(0001) surface of titanium carrying 0.8 I per nm² on the terrace, etch step *TiI2 + *I → TiI3(g) (the Ti is an adatom, and takes I from the terrace), lateral cell area of 1.19 nm² by rev-vdW-DF2//r²SCAN+rVV10 (remark: not checked against measurements; a higher saddle may lie on the way; its electronic state is in doubt; r2SCAN+rVV10's magnetism here may be an artefact; the open-shell product is less sure) -> max_(i<j) (Ej − Ei) along the reaction path, including desorption 5.95 eV
pristine Mo(110), MoO2Cl2 adsorbed on a full inhibitor layer of ethanol (bound by EtOH → C2H5O* + ½ H2; 5.9 per nm²), less one molecule per cell,, lateral cell area: 1.54 nm² by rev-vdW-DF2//r²SCAN+rVV10 (remark: not checked against measurements; the reference layer relaxed to a lower form) -> adsorption energy for molecular (undissociated) adsorption, negative if favourable -3.81 eV
diamond cubic silicon, interstitial Tc (Tc_i), charge 0, spin 1/2, about D2d symmetry, nucleus: Si with 4 Si at 2.35 to 2.36 Å, 8.17 Å from the atom with the most spin, mean of 8 alike by DD-PBE0 on HSE06 geometries (remark: sensitive to the k-mesh; the isotropic part lacks core polarization) -> isotropic hyperfine interaction with the ²⁹Si nucleus -3.92 MHz, ²⁹Si anisotropic hyperfine parameter b (with A∥ = a + 2b) -0.33 MHz
TiN(100) (clean surface), reaction RuCp2 → C10H9Ru* + H* (by C-H scission, with the H going to the surface's N; RuCp2 = bis(cyclopentadienyl)ruthenium) at a full inhibitor layer of butylphosphonic acid (bound by BuPO3H2 → PC4H10O3* + ½ H2; 5.6 per nm²), less one molecule per cell,, lateral cell area: 1.78 nm² by rev-vdW-DF2//r²SCAN+rVV10 (remark: not checked against measurements; a structure isn't fully relaxed; from a constrained structure, not a true saddle) -> apparent activation energy relative to the separated reactants 4.72 eV, transition-state energy relative to the adsorbed state 5.26 eV, shift of the transition-state energy by the inhibitor, inhibited less uninhibited surface, each at its best site 4.30 eV
a bilayer of MoSSe (S-Mo-Se from the bottom) sliding from AbA BcB to AbA CaC stacking, sites lettered from the bottom, anions in capitals by r²SCAN+rVV10 -> unit-cell parameter frozen at the single-layer value 3.236 Å
Sn-substituted Pca2₁ HfO2, 3.12% of cation sites, stress-free, single Hf31SnO64 special quasirandom structure, collective polarization reversal through the nonpolar tetragonal intermediate by r²SCAN+rVV10 -> transition-state volume per cation 33.19 Å^3, computed E_gap (at the transition state) 4.77 eV
cobalt disilicide (space group Fm-3m, cubic), vacancy-mediated Ru diffusion, substitutional on the Co site, paired with V_Co by optB86b-vdW on r²SCAN geometries (remark: not checked against measurements) -> solute–vacancy binding enthalpy at 0 K (positive when the pair is bound) 0.13 eV
gas-phase dissociative electron attachment e⁻ + SiMeF3 → SiMeF2⁻ + F by PBE0-D3(BJ)//ωB97X-D3(BJ) (remark: not checked against measurements) -> 0 K thermochemical limit for the reaction 5.31 eV